clean Nb(110) surface after uptake of 6.5 O atoms/nm², 0.92 nm² supercell; r²SCAN+rVV10 (remark: from a provisional projection); arithmetic mean of the O-Nb ICOHP over added O atoms bonded to 3 Nb -4.42 eV; ICOBI bond index of the O–Nb bonds, averaged over added O with Nb coordination number 3 0.59
initially bare NbN(100), after replacing 7.7 N per nm² by O, 0.78 nm² cell; r²SCAN+rVV10 (remark: a rebuilt layer, which a real surface needn't reach; from a provisional projection); arithmetic mean of the O-Nb ICOHP over added O atoms bonded to 2 Nb -6.19 eV; ICOBI bond index of the O–Nb bonds, averaged over added O with Nb coordination number 2 0.88